{"compound": "initially unpassivated, dimerized silicon (100) in the buckled p(2×2) structure, after taking up 3.4 HCl per nm² by adsorption", "system": "removal of one surface atom as SiCl(g), A = 1.18 nm² per surface cell", "method": "RPBE//r²SCAN+rVV10", "remark": "not checked against measurements; an upper bound", "removal energy (at the easiest site found, with any ligands taken from the surface) [eV]": 5.22}
{"compound": "Cu2O (copper(I) oxide)", "space_group": "No. 224", "system": "pair made of H in an interstitial position and Cl replacing O, ground-state structure at each charge state q", "method": "HSE06", "remark": "the supercell may bias an open shell's anisotropy; it may have changed its form; not checked against measurements", "transition level above the valence band top at +2% biaxial strain in the (001) plane in the most favourable orientation (0/-1) [eV]": 1.807}
{"compound": "Cl substituting for Si at the Σ9 (221)[1-10] symmetric tilt grain boundary in fluorite CoSi2", "system": "most stable site, one solute atom per 1.27 nm²", "method": "r²SCAN", "shortest Cl-Co distance from the solute [Å]": 2.16, "shortest Cl-Si distance from the solute [Å]": 2.31, "Bader charge of the Cl solute [e]": -0.68, "Voronoi volume of the Cl solute [Å³]": 15.3}
{"compound": "gaseous Cr(mmp)3", "system": "mmp: 1-methoxy-2-methyl-2-propoxo", "method": "ωB97M-V//PBE0-D3(BJ)", "energy of the broken-symmetry doublet relative to the quartet [kJ/mol]": 84.4}
{"compound": "HfZrO4 (HZO)", "space_group": "No. 7", "system": "pair made of an O vacancy and Al replacing Hf, polar orthorhombic phase, Hf and Zr in alternate (001) planes, charge 0, spin 1/2, on the O site with 2 Hf and 2 Zr at a mean 2.19 Å, about C1 symmetry, nucleus: Zr with 6 O at 2.03 to 2.26 Å, 3.52 Å from the atom with the most spin", "method": "PBEsol on HSE06 geometries", "net spin on the atom (in its Voronoi cell) [electrons]": 0.231}
{"compound": "α-quartz silica", "system": "H in an interstitial position, charge 0, spin 1/2, about C2 symmetry, nucleus: O with 2 Si at 1.61 to 1.62 Å, 2.42 Å from the atom with the most spin, mean of 2 alike", "method": "DD-PBE0 on HSE06 geometries", "remark": "this charge is never the stable one", "isotropic ¹⁷O hyperfine coupling a [MHz]": -9.92, "axial ¹⁷O hyperfine coupling b (A∥ = a + 2b) [MHz]": -4.65, "quadrupole coupling eQVzz/h of ¹⁷O [MHz]": -5.56, "net spin on the atom (in its Voronoi cell) [electrons]": 0.023}
{"compound": "glassy LaAlO3", "system": "reaction La-O + HF → La-F + H-O of one molecule with one La-O bond, site: one bond selected for low TS energy, length: 2.79 Å, attacked La neighbours: 6 O, leaving O neighbours: 4 La, angles to the bond at O: 87°, 127°, 130°", "method": "r²SCAN+rVV10", "remark": "this method missed its lab check on reaction energies; a learned potential made the glass; other bonds change too; the search is unsure in glasses with a metal; the molecule falls apart with no barrier; the attacked bond doesn't fully break", "free energy of reaction (each gas at 1 bar, 25 °C) [eV]": -1.56, "free energy of reaction (each gas at 1 bar, 400 °C) [eV]": -0.96, "free energy of reaction (each gas at 1 bar, 900 °C) [eV]": -0.19}
{"compound": "the gas-phase reaction SiMe3(O2CH) → SiHMe3 + CO2", "method": "PBE0-D3(BJ)", "remark": "not checked against measurements", "activation enthalpy at 298 K (one step) [kJ/mol]": 218.9, "activation entropy at 298 K and 1 bar (one step) [J/(mol K)]": -6}